DFT results

DFT (PBEsol) predicts that a neutral Co-on-Mg antisite (next to 4 Co and 8 Ni) in Mg2Co3Ni3C2 in P-4m2 (40-atom cell, from the pure elements) has an E$_{f}$ of 1.97 eV.
r2SCAN+D3(BJ) predicts that a neutral Ge vacancy in WMoGe2Si2 in Cmmm (36-atom cell, from the pure elements) (remark: doubtful: it includes the strain energy of another functional's geometry) has an E$_{f}$ of 1.93 eV.
PBEsol+D3 predicts that a neutral antimony vacancy in Sb$_{2}$Te$_{3}$ in No. 166 (35-atom cell, Te-rich) (remark: doubtful: it includes the strain energy of another functional's geometry) has an E$_{f}$ of 1.55 eV.
r2SCAN meta-GGA predicts that neutral antisite iron on the bismuth sublattice in FeBiO$_{2}$S in No. 99 (30-atom cell, from the pure elements) (remark: doubtful: it includes the strain energy of another functional's geometry) has an E$_{f}$ of 0.82 eV.
PET-OMat-S+D3(BJ) (machine-learned potential) gives a neutral Te vacancy (next to 4 Bi, 1 In and 1 Sb) in a sheet of Bi2InSbTe6 (20-atom cell, from the pure elements) an E$_{f}$ of 1.78 eV.
PET-OMat-S (machine-learned potential) predicts that a neutral Zr vacancy in ZrTiN2 in R-3m (32-atom cell, from the pure elements) has an E$_{f}$ of 2.85 eV.
DFT (PBEsol) predicts that a neutral sodium vacancy in AlNaSi in No. 129 (24-atom cell, from the pure elements) has an E$_{f}$ of 1.09 eV.
SevenNet-0 (machine-learned potential) predicts that a neutral Zr-on-Ti antisite (site 2 of 3) in ZrTi3Si4 in Pm (32-atom cell, from the pure elements) has an E$_{f}$ of -0.02 eV.
DFT (PBEsol) gives a neutral nickel vacancy in Ni$_{3}$Zr$_{3}$Sb$_{4}$ in No. 220 (40-atom cell, from the pure elements) an E$_{f}$ of 1.29 eV.
DFT (PBE) predicts that a neutral Si interstitial in SnGe3Si2N8 in Pm (28-atom cell, from the pure elements) (remark: doubtful: it includes the strain energy of another functional's geometry) has an E$_{f}$ of 2.66 eV.
r2SCAN meta-GGA predicts that a neutral zinc vacancy defect (v_Zn) (next to 1 S and 3 Se) in Zn3SSeTe in No. 156 (relative to the pure elements, supercell of 36 atoms) has an E$_{f}$ of 3.33 eV.
PET-MAD-S 1.6 (machine-learned potential) predicts that neutral antisite silicon on the chromium sublattice in Cr$_{3}$Si in No. 223 (32-atom cell, Si-rich) has an E$_{f}$ of 0.69 eV.
WC gives a neutral monovacancy (site 1 of 2) in 4H hexagonal Ag (36-atom cell, from the pure elements) (remark: doubtful: it includes the strain energy of another functional's geometry) an E$_{f}$ of 1.14 eV.
SevenNet-0 (machine-learned potential) gives a neutral Si interstitial in Sn2Ge3Si3 in Pm (32-atom cell, from the pure elements) (remark: doubtful) an E$_{f}$ of 1.90 eV.
PET-OMat-S (machine-learned potential) gives a neutral lead vacancy (site 2 of 3) in Sn$_{2}$Pb$_{3}$S$_{3}$Se$_{2}$ in No. 8 (30-atom cell, from the pure elements) an E$_{f}$ of 1.23 eV.
DFT (PBE) gives a neutral antimony vacancy (site 2 of 2) in ordered Sb$_{2}$S$_{1.5}$Te$_{1.5}$ in No. 2 (30-atom cell, from the pure elements) (remark: doubtful: it includes the strain energy of another functional's geometry) an E$_{f}$ of 1.06 eV.
DFT-LDA gives a neutral strontium vacancy (8-fold site) in SnSr$_{2}$S$_{4}$ in No. 40 (28-atom cell, from the pure elements) (remark: doubtful: it includes the strain energy of another functional's geometry) an E$_{f}$ of 7.94 eV.
DFT (PBEsol) gives a neutral titanium vacancy in Ti$_{2}$ZrHfO$_{8}$ in No. 21 (36-atom cell, from the pure elements) an E$_{f}$ of 12.42 eV.
r2SCAN meta-GGA predicts that a neutral Sr interstitial in BaSrHf2O6 in Cmmm (30-atom cell, from the pure elements) (remark: doubtful) has an E$_{f}$ of 6.83 eV.
DFT (PBE) predicts that a neutral aluminum vacancy (next to 3 P and 1 Sb) in Al$_{3}$PAsSb in No. 156 (24-atom cell, from the pure elements) (remark: doubtful) has an E$_{f}$ of 3.37 eV.
DFT (PBEsol) predicts that a neutral Y-on-Sc antisite (site 1 of 2) in YSc2InN4 in R3m (32-atom cell, from the pure elements) has an E$_{f}$ of 0.47 eV.
PBE+D3(BJ) gives a neutral oxygen vacancy (next to 4 Mg and 2 Zn) in ZnMg$_{2}$O$_{3}$ in No. 11 (24-atom cell, from the pure elements) (remark: doubtful: it includes the strain energy of another functional's geometry) an E$_{f}$ of 5.63 eV.
DFT-LDA predicts that a neutral Si vacancy in stishovite (SiO2) in P42/mnm (24-atom cell, O-rich) (remark: doubtful: it includes the strain energy of another functional's geometry) has an E$_{f}$ of 4.76 eV.
DFT (PBE) predicts that a neutral selenium vacancy in WSe$_{2}$ in No. 194 (under -3% of biaxial strain in the (0001) plane, 24-atom cell, Se-rich) (remark: doubtful: it includes the strain energy of another functional's geometry) has an E$_{f}$ of 2.08 eV.